Calculated properties

| crystal | space group | theory | remark | m_h* (harmonic average over directions) [m0] |
|---|---|---|---|---|
| Sc3Al2InN6 | C2/m | optB88-vdW | doubtful | 0.729 |